Calculated properties

formula, space group, functional, absorption of a small sphere in water (400 to 700 nm) [μm²/μm³], absorption of a small sphere in water (700 to 1350 nm) [μm²/μm³]
Hf2MnRu, Fm-3m, r2SCAN meta-GGA, 10, 5.7
PtAu2Zn2, Cmmm, r2SCAN meta-GGA, 22, 4.2
SrPd2Bi, R-3m, r2SCAN+rVV10, 26, 5.9
orthorhombic tricopper germanide, -, r2SCAN meta-GGA, 15, 5.8
Mg2Ru2Ga, P4/mbm, r2SCAN meta-GGA, 21, 3.8
PdCuSn2, P2_1/m, r2SCAN meta-GGA, 14, 2.7
ScCuGe, P-62m, r2SCAN meta-GGA, 12, 4.3
Sc3NiCu2, Cmmm, r2SCAN meta-GGA, 25, 8.7